Computed values

ordered Ge0.5Si2.5C (Amm2, no. 38), at 1.5 GPa
functional: GFN1-xTB (tight binding)
remark: without LO-TO splitting
top optical phonon: 533 cm⁻¹

SrSnCl6 (strontium tin chloride) (Fm-3m, no. 225)
functional: HSE06
remark: without LO-TO splitting
top optical phonon: 335 cm⁻¹

ordered Sn0.5Ge0.5 (P3m1, no. 156), (11-20) biaxial strain, ε = +0.75%
functional: PBEsol
remark: without LO-TO splitting
top optical phonon: 244 cm⁻¹

HgCdSTe (Pmm2, no. 25)
functional: PBEsol
remark: without LO-TO splitting
top optical phonon: 239 cm⁻¹

Zr2RuGe (zirconium ruthenium germanide) (P21/m, no. 11)
functional: PBEsol
remark: without LO-TO splitting
top optical phonon: 238 cm⁻¹

HfAu4Si (hafnium gold silicide) (Cmmm, no. 65)
functional: PBEsol
remark: without LO-TO splitting
top optical phonon: 149 cm⁻¹

LiCuC2 (lithium copper carbide) (P4/mmm, no. 123)
functional: PBEsol
remark: without LO-TO splitting
top optical phonon: 1984 cm⁻¹

ordered Ga0.75Al0.25P (Cm, no. 8)
functional: r2SCAN
remark: without LO-TO splitting
top optical phonon: 465 cm⁻¹

AlBiO2S (P4mm, no. 99)
functional: PBEsol
remark: without LO-TO splitting
top optical phonon: 572 cm⁻¹

Hf-Au-Ag-Zn compound HfAuAgZn (F-43m, no. 216)
functional: optB86b-vdW
remark: without LO-TO splitting
top optical phonon: 141 cm⁻¹

CaAl2Si2 (calcium aluminum silicide) (P63/mmc, no. 194)
functional: PBEsol
remark: without LO-TO splitting
top optical phonon: 385 cm⁻¹

TlGeP (P3m1, no. 156), with the lattice vectors of AlGeP
functional: r2SCAN
remark: without LO-TO splitting
top optical phonon: 451 cm⁻¹

Zn2PBr (I-42d, no. 122), uniaxial [001] strain of -1%
functional: PBEsol
remark: without LO-TO splitting
top optical phonon: 409 cm⁻¹

LiScTe2 (R-3m)
functional: PET-MAD-S 1.6 (machine-learned potential)
remark: without LO-TO splitting
top optical phonon: 283 cm⁻¹

Ru5Ge (ruthenium germanide) (P-3m1, no. 164)
functional: r2SCAN
remark: without LO-TO splitting
top optical phonon: 237 cm⁻¹

Mg2AgSb (magnesium silver antimonide) (Fm-3m, no. 225)
functional: PBEsol
remark: without LO-TO splitting
top optical phonon: 196 cm⁻¹